DFT results

r2SCAN predicts that silicon substituting for gallium (SiGa) in LaPt4CuGa2 (R-3m, #166) (substituted fraction x = 1/8) has a unit-cell parameter a of 4.239 Å, a c lattice constant of 26.83 Å, a mean dopant–neighbour distance over the 10 closest atoms of 2.712 Å and a relative variation of the volume per atom of -0.342 %.